Computed values

r2SCAN+rVV10 gives C₁₀H₁₆Cl₂N₄ (space group C2/c) a formation energy of -0.20 eV/atom.